Calculated properties

| Crystal | Space group | System | Theory | Remark | Result | measured |
|---|---|---|---|---|---|---|
| Mo3Ru3Co | R3m | (11-20) surface, 6.7 Å film | LDA | doubtful | work function 4.10 eV | - |
| ordered Sn₀.₂₅Ge₀.₇₅ | P4̄m2, No. 115 | neutral germanium self-interstitial, supercell of 32 atoms | GGA-PBEsol | - | largest shift of a host atom 0.115 Å | - |
| Bi₂S₃ (bismuth sulfide) | R3̄m, No. 166 | nanosheet, thickness 1 layer | r2SCAN+rVV10 | - | ionization potential 6.66 eV | - |
| ordered Ga₀.₇₅Al₀.₂₅Te₀.₁₂₅Se₀.₈₇₅ | P3m1, No. 156 | silicon at the aluminum position (site 2 of 2), 25% Si doping | PBE+D3(BJ) | - | lattice constant a 3.821 Å; lattice constant c 31.91 Å; mean distance from the doped site to its 4 nearest neighbours 2.412 Å; change in volume per atom -0.070 % | - |
| corundum-type Ti₂O₃ | - | (0001) surface plane, thickness t = 4.7 Å | AM05 | - | density of states within about 0.2 eV of the Fermi level 0.622 states/eV per atom | - |
| Be3Mn | Pm-3m | (111) surface, 9.3 Å film | r²SCAN | - | density of states within about 0.2 eV of the Fermi level 0.423 states/eV per atom; spin polarisation near the Fermi level -20.12 %; largest spin moment on one atom 2.095 μB | - |
| Ba2YCu3O8 | P4/mmm | neutral O vacancy (site 3 of 3), 28-atom cell, from the pure elements | r²SCAN | - | formation energy -0.09 eV | - |
| PbC₂O₄ | P1̄, No. 2 | nanosheet, thickness 1 layer | HSE06@PBE | - | calculated band gap 4.60 eV | - |
| MoN (molybdenum nitride) | P6₃/mmc, No. 194 | tungsten at the molybdenum position (site 2 of 2), 6.25% W doping | r²SCAN | - | lattice constant a 2.849 Å; lattice constant c 11.42 Å; mean distance from the doped site to its 6 nearest neighbours 2.206 Å; change in volume per atom 0.085 % | - |
| θ-Al₂O₃ | - | (100) surface plane, thickness t = 11.5 Å | r2SCAN+D4 | doubtful: it includes the strain energy of another functional's geometry | surface energy 1.00 J/m2 | Al2O3 (phase not stated): mean surface energy = 0.905 J/m² (face) |
| NbO2 | I41/a | neutral O interstitial, 24-atom cell | GGA-PBEsol | doubtful: the moment doesn't fit the electron count, so bands are partly filled on this k-mesh | net spin moment of the cell 1.014 μB; largest spin moment on one atom 0.283 μB | - |
| rock-salt PbSe | - | (110) surface plane, thickness t = 14.9 Å | LDA | - | mean distance to the nearest neighbour 2.922 Å; distance between the film's outermost nuclei 12.70 Å; shortest distance between two atoms 2.862 Å | - |
| stishovite (SiO₂) | - | antimony at the silicon position, 1 out of 8 | LDA | doubtful | net spin moment of the cell 0.320 μB; largest spin moment on one atom 0.103 μB | - |
| BaCuP (barium copper phosphide) | P6₃/mmc, No. 194 | (112̄0) surface plane, thickness t = 4.1 Å | GGA-PBE | - | calculated band gap 0.94 eV | - |
| TbLaCo₄ intermetallic | F4̄3m, No. 216 | - | GGA-PBEsol | - | density of states within about 0.4 eV of the Fermi level 2.112 states/eV per atom; spin polarisation near the Fermi level -61.42 %; largest spin moment on one atom 5.844 μB | - |
| SnTaVS₆ (tin tantalum vanadium sulfide) | P312, No. 149 | nanosheet, 2-layer | PBE+D3(BJ) | - | magnetic moment 0.13 μB/atom | - |